Calculated properties

1. SnB4S7 (Pmn21), T = 600 K: r2SCAN phonon thermal conductivity in the a direction inside one 100 nm grain 1.1 W/m·K, lattice thermal conductivity along the b axis within a single 100 nm grain 2.2 W/m·K, intragrain lattice thermal conductivity along c for a grain size of 100 nm 2.2 W/m·K
2. HoB2C2 (P4/mbm), holes: r2SCAN + spin-orbit coupling (remark: The undoped crystal's own electrons and holes change the coefficient by 10 μV/K or more up to 10²¹ per cm³ at 300 K, up to 10²¹ at 600 K and up to 10²¹ at 900 K, and the second set's often at heavier doping and lower temperature too. Those values, of which some even have their sign reversed, hang on the overlap, and on giving electrons and holes the same relaxation time. r2SCAN can close a real gap. In the DFT code and without spin-orbit coupling, HSE06 gives these bands no gap) S (600 K, doping 1e+18 cm⁻³) -10 μV K⁻¹, S (600 K, doping 1e+19 cm⁻³) -10 μV K⁻¹, S (600 K, doping 1e+20 cm⁻³) -10 μV K⁻¹, S (600 K, doping 1e+21 cm⁻³) -11 μV K⁻¹
3. NaCl-type dysprosium monophosphide: r2SCAN + spin-orbit coupling (remark: The undoped crystal's own electrons and holes change the coefficient by 10 μV/K or more up to 10²⁰ per cm³ at 300 K, up to 10²¹ at 600 K and up to 10²¹ at 900 K, and the second set's often at heavier doping and lower temperature too. Those values, of which some even have their sign reversed, hang on the overlap, and on giving electrons and holes the same relaxation time. r2SCAN can close a real gap. In the DFT code and without spin-orbit coupling, HSE06 gives these bands no gap) S_undoped(300 K) with DOS scattering -5 μV K⁻¹, S_undoped(600 K) with DOS scattering -10 μV K⁻¹, S_undoped(900 K) with DOS scattering -15 μV K⁻¹
4. orthorhombic perovskite lanthanum orthochromite, T = 600 K: r2SCAN+U median mean free path of heat carriers 22 nm, median velocity of the phonons responsible for heat conduction 3.3 km/s, median τ_ph (heat carriers) 6.0 ps
5. AuGaO2 (R-3m), electrons as charge carriers: r2SCAN + spin-orbit coupling (remark: The undoped crystal's own electrons and holes change the coefficient by 10 μV/K or more up to 10¹⁸ per cm³ at 300 K, up to 10¹⁹ at 600 K and up to 10²⁰ at 900 K, and the second set's often at heavier doping and lower temperature too. Those values, of which some even have their sign reversed, hang on the gap, and on giving electrons and holes the same relaxation time. r2SCAN usually makes a gap too narrow. HSE06 gives these bands a gap of 0.94 eV) S (900 K, doping 1e+18 cm⁻³) 43 μV K⁻¹, S (900 K, doping 1e+19 cm⁻³) 14 μV K⁻¹, S (900 K, doping 1e+20 cm⁻³) -116 μV K⁻¹
6. ErB2C2 (P4/mbm): r2SCAN + spin-orbit coupling (remark: The undoped crystal's own electrons and holes change the coefficient by 10 μV/K or more up to 10²¹ per cm³ at 300 K, up to 10²¹ at 600 K and up to 10²¹ at 900 K, and the second set's often at heavier doping and lower temperature too. Those values, of which some even have their sign reversed, hang on the overlap, and on giving electrons and holes the same relaxation time. r2SCAN can close a real gap. In the DFT code and without spin-orbit coupling, HSE06 gives these bands no gap) intrinsic charge-carrier density (n_i, 300 K) 3.5e+21 per cm³, intrinsic charge-carrier density (n_i, 600 K) 3.6e+21 per cm³, intrinsic charge-carrier density (n_i, 900 K) 3.6e+21 per cm³
7. Be2Si2AsP3 (C2): r2SCAN (remark: signs depend on the cell's orientation) d14 -1.0 pC/N, d16 1.6 pC/N, d21 0.9 pC/N, d22 0.1 pC/N, d23 -0.7 pC/N, d25 -1.3 pC/N
8. LaIr2Si2 (P4/nmm): PBEsol + spin-orbit coupling ρ (I ∥ a) at 300 K 31 uOhm cm, ρ (I ∥ c) at 300 K 190 uOhm cm